DFT results

r2SCAN run on Pd6SnGeSi (P-6) (remark: doubtful: it includes the strain energy of another functional's geometry) finished: enthalpy of formation = -0.58 eV atom⁻¹